DFT results

Formula, Symmetry, Functional, Remark, Alloy formation enthalpy from the Pnnm parent compounds RuBi₂ and RuPb₂ [meV/atom]
RuBiPb, Fdd2, DFT-PBEsol, doubtful: the cell and its end members may not have kept one structure, 48.00
Ru4Bi7Pb, Cm, HISS, doubtful: the cell and its end members may not have kept one structure, 35.97